Compound, Theory, Remark, Result
fcc Pt (110)/chalcopyrite MgGeP2 (110), r²SCAN+rVV10, this method failed a lab check: work of separation, ideal work of separation (W_sep) 3.70 J/m2
TiSi2 on CdSe(0001), r²SCAN with HSE06 band edges, this method failed a lab check: a barrier's change between two contacts on one III–V crystal; this method failed a lab check: a barrier's change between two nitrides or other such compounds on Si or Ge, n-type barrier height -0.18 eV; p-type barrier height 1.60 eV
Zn3Ni on amorphous Al2O3, r2SCAN, a learned potential made the glass; this method failed a lab check: effective work function on HfO₂, metal gate effective work function 3.707 eV
bcc Ra (111)/β-MoTe2 (001), r²SCAN+rVV10, -, ideal work of separation (W_sep) 1.06 J/m2; minimum distance across the interface d_min 3.33 Å; Φ(film) − Φ(substrate) -2.49 eV
a-Ga0.5Si0.5O1.07N0.46/InSb insulator-semiconductor interface, dielectric-dependent PBE0, a learned potential made the glass; this method failed its lab check, calculated insulator band gap 5.293 eV
orthorhombic CuTe (001)/HfO2 (001) (Pbca) interface, r²SCAN+rVV10 with HSE06 band edges, this method failed a lab check: a barrier's change between two metals on one substrate, n-type barrier height 1.74 eV; p-type barrier height 4.27 eV
crystalline TaZrN2 on top of a-ZrO2, r²SCAN with HSE06 band edges, a learned potential made the glass; doubtful, p-type barrier height 3.656 eV
TiSi2 (021) (Cmcm)/X1-La2SiO5 (100), r²SCAN+rVV10, this method failed a lab check: work of separation, ideal work of separation (W_sep) 1.17 J/m2
"interface between Sc3Si5 and Si (110), with C segregated at the interface", r²SCAN with HSE06 band edges, this method failed its lab check, n-type barrier height 0.62 eV; p-type barrier height 0.50 eV
CaSnO3 (001) covered by Ni (111), r²SCAN+rVV10, this method failed a lab check: a work of adhesion's change between two substrates, "separation work 2.16 J/m2; effective work of adhesion min(W_sep, 2γ_metal) 2.16 J/m2; contact angle 97 degrees"
Se in W at 800 K, r2SCAN, -, free energy of solute segregation to grain boundaries -1.751 eV; segregation energy at the most favourable site -2.817 eV; solute-induced volume change ΔV per solute atom 0.058 Å³
BaO-terminated BaZrO3 (001) covered by CuPd (110), r²SCAN+rVV10 with HSE06 band edges, -, n-type barrier height 2.13 eV